DFT results

We ran WC on tetragonal Th3Ge2 [P4/mbm, tetragonal] (biaxially strained by -2.25% in the (001) plane) and found that its N(E) within ~0.2 eV of E_F is 0.913 states/eV per atom.